DFT results

- NH2 adsorbed on bare anatase TiO2(001), coverage 0.78 per nm², intact: r2SCAN+rVV10 (remark: the real surface's reconstruction is left out; the surface is metastable, as it has a lower form; a bond of the surface opens) deformation energy of the surface 0.60 eV, deformation energy of the adsorbate 0.03 eV, interaction energy of the deformed adsorbate and surface -2.28 eV, nonlocal dispersion term of the adsorption energy -0.08 eV, zero-point energy change on adsorption 0.16 eV, highest harmonic wavenumber of the adsorbate 3594 cm-1